First-principles data

the (213̄3) twin boundary of TiB₂ in its AlB₂-type structure was studied in r2SCAN meta-GGA (remark: not checked against measurements), where its work of separation equals 3.22 J/m².

the Sigma 17 (223)[11̄0] symmetrical tilt GB in ZrN with the NaCl structure was studied in RPBE (remark: not checked against measurements; the cut leaves faces that lie above the crystal's plain ones), where its work of separation equals 2.79 J/m².

high-angle Σ5 (310)[001] symmetric tilt GB of fcc Rh was studied in RPBE (remark: not checked against measurements), where its work of separation equals 3.25 J/m².

the Σ55 (756)[11-2] symmetric tilt grain boundary in bcc Ta was studied in r2SCAN meta-GGA (remark: not checked against measurements), where its work of separation equals 4.40 J/m².